Q: What does r2SCAN+rVV10 give for MgCp2 adsorbed on bare AlN(10-10) (molecular adsorbate, areal density 1.08 nm⁻²) (remark: partly dissociated, with a bond stretched by over 18%)?
A: The shortest bond from adsorbate Mg to surface Al is 2.62 Å, the shortest bond from adsorbate C to surface Al is 2.35 Å, the shortest bond from adsorbate Mg to surface N is 2.12 Å, the largest change in Mg-C bond length on adsorption is 1.593 Å, the largest change in C-C bond length on adsorption is 0.031 Å and the largest change in C-H bond length on adsorption is 0.028 Å.